First-principles data

intermediate in the aqueous cleavage of the Zn-O bond of Zn(OH)(H2O)2-OSn(OH)3 (a cluster model of an oxide of In, Ga, Zn or Sn, such as IGZO or ITO) by HF, 3 further explicit waters, etchant at 1 mol/L, a path on which the metal first binds the new group; at this point: with the bond whole and a new group other than water on the metal by ωB97M-V/SMD//B3LYP-D4 -> WBI(Zn–F, new bond) 0.13